Simulation summary

Task: estimate the PBEsol result for TiFePd3Ni3 (space group P-4m2) (on the lattice of MnFePd3Ni3).
Answer: DOS near EF (about ±0.2 eV) 0.501 states/eV per atom, degree of spin polarisation around EF -48.94 % and highest spin magnetic moment among all atomic sites 3.125 Bohr magnetons

Task: estimate the PBE result for HfZr2CN2 (space group Immm).
Answer: DOS near EF (about ±0.2 eV) 0.273 states/eV per atom

Task: estimate the PBE+D3(BJ) result for Ta2WS6 (space group Cm) (+1% biaxial strain in the (001) plane).
Answer: DOS near EF (about ±0.2 eV) 0.534 states/eV per atom, energy difference ΔE with respect to the unstrained lattice 2.894 meV per atom and average in-plane stress (tensile positive) 2.651 GPa

Task: estimate the PBEsol result for Ga2PSb (space group P3m1) (remark: doubtful).
Answer: DOS near EF (about ±0.2 eV) 0.053 states/eV per atom